Formula, Symmetry, Method, 3d-projected electron count per Sc site in the occupied bands, EF-referenced center of mass of the occupied Sc 3d partial DOS [eV], 3d-projected electron count per Ni site in the occupied bands, EF-referenced center of mass of the occupied Ni 3d partial DOS [eV], 5d-projected electron count per Pt site in the occupied bands, EF-referenced center of mass of the occupied Pt 5d partial DOS [eV]
Pt6NiSc, "P4/mmm, no. 123", r²SCAN, 1.9, -3.14, 8.6, -2.41, 8.9, -3.47